DFT results

* In3PAs2 (11-20) surface (space group P3m1, trigonal), 8.5 Å slab: r2SCAN+rVV10 (remark: doubtful: it includes the strain energy of another functional's geometry) surface energy σ 0.71 J m-2
* PtNiGeSi (space group Pmn21), (100) surface, 5.4 Å film: GGA-PBE surface energy σ 1.38 J m-2
* Rb2Pd3Se4 (space group Fddd), (010) surface, 5.5 Å film: GGA-PBE (remark: doubtful: it includes the strain energy of another functional's geometry) surface energy σ 0.65 J m-2
* CaF2-type PtAl2 (110) surface, 12.5 Å slab: GGA-PBEsol surface energy σ 1.52 J m-2
* hcp Pb (0001) surface, 14.6 Å slab: SCAN (remark: doubtful: it includes the strain energy of another functional's geometry) surface energy σ 0.36 J m-2; vs experiment: Pb (Fm-3m): mean surface energy = 0.56 J/m² (generally measured just below the melting point)
* θ-Al2O3 (space group C2/m), (100) surface, 11.5 Å film: SCAN (remark: doubtful: it includes the strain energy of another functional's geometry) surface energy σ 0.85 J m-2; vs experiment: Al2O3 (phase not stated): mean surface energy = 0.905 J/m² (face)
* ZrSiO4 (space group I41/amd), (110) surface, 7.1 Å film: GGA-PBE surface energy σ 1.11 J m-2
* CaCo2P2 (100) surface (space group I4/mmm, tetragonal), 3.8 Å slab: LDA (remark: doubtful: it includes the strain energy of another functional's geometry) surface energy σ 1.75 J m-2
* B33 HfNi (010) surface, 4.9 Å slab: GGA-PBEsol surface energy σ 1.88 J m-2
* AgInSSe (space group R3m), (11-20) surface, 7.7 Å film: PET-MAD-S 1.6 (machine-learned potential) surface energy σ 0.28 J m-2
* ZrSi2 (space group Fddd), (001) surface, 4.5 Å film: RPBE (remark: doubtful: it includes the strain energy of another functional's geometry) surface energy σ 1.47 J m-2
* ZrTaC2 (space group R-3m), (10-10) surface, 3.7 Å film: MACE-MPA-0 (machine-learned potential) surface energy σ 2.83 J m-2
* RbC8 (10-10) surface (space group P6/mmm, hexagonal), 8.5 Å slab: PW91 (remark: doubtful: it includes the strain energy of another functional's geometry) surface energy σ 2.63 J m-2
* PdNiGe2 (100) surface (space group Pmn2_1, orthorhombic), 3.5 Å slab: GGA-PBE (remark: doubtful: it includes the strain energy of another functional's geometry) surface energy σ 0.97 J m-2
* TaWN2 (100) surface (space group Pmn2_1, orthorhombic), 4.6 Å slab: WC (remark: doubtful: it includes the strain energy of another functional's geometry) surface energy σ 1.78 J m-2
* GaSb (110) surface, 13.0 Å slab: GGA-PBE (remark: doubtful: it includes the strain energy of another functional's geometry) surface energy σ 0.47 J m-2
* YPb2TaO6 (010) surface (space group Amm2, orthorhombic), 6.2 Å slab: r²SCAN (remark: doubtful: it includes the strain energy of another functional's geometry) surface energy σ 0.63 J m-2
* FePd2Ni4 (100) surface (space group C2/m, monoclinic), 12.7 Å slab: PET-OMat-S (machine-learned potential) surface energy σ 2.02 J m-2
* TiRuNiAl (110) surface (space group P4mm, tetragonal), 10.7 Å slab: LDA (remark: doubtful: it includes the strain energy of another functional's geometry) surface energy σ 2.19 J m-2
* B1 PbSe (110) surface, 10.7 Å slab: PET-MAD-S 1.6 (machine-learned potential) surface energy σ 0.48 J m-2
* Y2Sc3N5 (010) surface (space group Immm, orthorhombic), 4.7 Å slab: MACE-MPA-0 (machine-learned potential) surface energy σ 0.96 J m-2
* In3PAsSb (11-20) surface (space group P3m1, trigonal), 4.4 Å slab: GGA-PBE (remark: doubtful: it includes the strain energy of another functional's geometry) surface energy σ 0.35 J m-2
* CuMgS2 (space group C2/m), (100) surface, 10.0 Å film: RPBE (remark: doubtful: it includes the strain energy of another functional's geometry) surface energy σ 0.35 J m-2
* TaSiC2 (11-20) surface (space group R3m, rhombohedral), 4.8 Å slab: SevenNet-l3i5 (machine-learned potential) surface energy σ 1.82 J m-2